Calculated properties

Crystal & Space group & Case & Theory & Remark & Result \\
\hline
(001) MoZr$_2$Ge$_6$ surface & C222, No. 21 & 20.6-Å-thick slab & HSE06 hybrid DFT & doubtful & N(E) within ~0.2 eV of E$_F$ 0.322 states/eV per atom \\
Pd$_5$YTe & P4/mmm, No. 123 & lanthanum-on-yttrium substitution, 1 of 4 replaced & PBEsol+SOC & - & N(E) within ~0.4 eV of E$_F$ 0.367 states/eV per atom \\
AlSnO3 & P-31m & (10-11) surface, 10.8 Å film & PET-OMAD-S (machine-learned potential) & - & surface energy γ 1.4 J/m2 \\
Zn$_4$Au$_3$RhLa$_2$ & P$\bar{4}$m2, No. 115 & neutral gold-site vacancy (5-fold site), 30 atoms/cell & r²SCAN+SOC & - & N(E) within ~0.4 eV of E$_F$ 0.573 states/eV per atom \\